First-principles data

At the r²SCAN ΔSCF on r²SCAN+rVV10 geometries level, a surface Ni atom (bonded to 6 Al and 4 Ni, and to I of the adsorbate; 0.1 Å below the adsorbate-free surface's top heavy atom; one of 2 alike) beside intact adsorbed TiI4 on clean (110) surface of NiAl (coverage = 1.08/nm2) (remark: its lab check passed, but had no case like this; at best metastable, as a reacted form is lower) shows a Ni 2p3/2 core-level binding energy (CLBE, Fermi-level reference, aligned to one measured peak) of 852.54 eV, a ΔE<sub>B</sub>(Ni 2p3/2) relative to the substrate line of -0.34 eV, a Ni 2p3/2 CLS in the initial-state approximation, relative to the substrate peak of -0.26 eV and a final-state contribution to the Ni 2p3/2 core-level shift relative to the substrate peak of -0.08 eV. According to RPBE ΔSCF on r²SCAN+rVV10 geometries, a surface Ni atom (bonded to 4 Si, and to F of the adsorbate; 0.1 Å above the adsorbate-free surface's top heavy atom) beside intact adsorbed MoF6 on pristine (010) facet of Pnma NiSi (smallest lattice constant b) (coverage = 0.89/nm2) (remark: its lab check passed, but had no case like this; the thin slab distorts; the surface is metastable, as it has a lower form; partly dissociated, with a bond stretched by over 18%; its calibration, in a metal, may not carry over; at best metastable, as a reacted form is lower) has a Ni 2p3/2 core-level binding energy (CLBE, Fermi-level reference, aligned to one measured peak) of 852.72 eV.